At the WC level, GeBiSbTe4 (C2/m) shows a calculated band gap of 0.00 eV. Experiment gives GeBiSbTe4 (trigonal, R-3m) a band gap of 0.2 eV.